First-principles data

Crystal	Space group	Case	Theory	Remark	Result
willemite-II Si3N4	-	Se-for-N substitution (Se_{N}), 1 in every 16 substituted	DFT-PBE	doubtful	total magnetic moment per cell 0.000 Bohr magnetons; largest on-site spin moment 0.000 Bohr magnetons
Ta3Nb4VN8	Cm	neutral V-on-Nb antisite (site 4 of 4), 32-atom cell, from the pure elements	DFT (r2SCAN)	-	defect formation energy 0.34 eV
WHfO4	Pc	-	DFT (LDA)	doubtful: it includes the strain energy of another functional's geometry	heat of formation -2.91 eV atom⁻¹
Zn4Cd3MgO8	P3m1	-	HSE06@PBE	-	calculated max. energy gap near EF 1.950 eV; calculated energy of the lowest unoccupied state relative to the highest occupied state 1.950 eV
In2NAs	P3m1	(11-20) surface, 5.8 Å thick film	DFT-PBEsol	-	calculated VBM–CBM gap 0.35 eV
Ti2GeSi3	C2221	-	DFT-PBEsol	-	lattice parameter along the a axis 8.270 Å; unit-cell parameter b 8.563 Å; unit cell dimension c 4.814 Å
vaesite (NiS2)	-	(001) surface, 8.3 Å thick film	PET-OMat-S (machine-learned potential)	-	γ_surf 0.23 J/m²
SnCuO2	P4mm	-	DFT (LDA)	-	heat of formation -1.03 eV atom⁻¹